Simulation summary

Within HSE06, LaRh₂In₂B (P4/mmm, No. 123) (at the lattice parameters of LaCo₂In₂B) (remark: without LO-TO splitting) is found to have a highest phonon wavenumber at q = 0 (without LO–TO splitting) of 472 cm⁻¹. Ba₂LaRuO₆ (R3̄, No. 148) was studied in PBEsol (remark: not the ground state; without LO-TO splitting), where its highest phonon wavenumber at q = 0 (without LO–TO splitting) equals 729 cm⁻¹.